First-principles data

crystal & case & theory & remark & ferroelectric switching barrier [meV per formula unit] & reaction energy of polarization switching, E_final − E_initial, without dopant rearrangement [meV per formula unit] & half the switched polarization along c [μC/cm2] \\
\hline
polar orthorhombic (Pca21) ZrO2 with Gd on 3.12% of the cation sites and Ta on 3.12% of the cation sites & stress-free, one quasi-random Zr30GdTaO64 cell, uniform polarization reversal through the tetragonal structure & DFT (LDA) & not checked against measurements & 35.8 & -2.2 & 56.1 \\
(Zn, Si)-codoped w-AlN with Zn on 8.33% and Si on 8.33% of cation sites & Al40Zn4Si4N48 SQS (one configuration), (0001) film strained biaxially by -3%, homogeneous +P to -P or reverse switching through the layered hexagonal structure & r2SCAN+rVV10 & not checked against measurements & 691.0 & 0.9 & 151.2 \\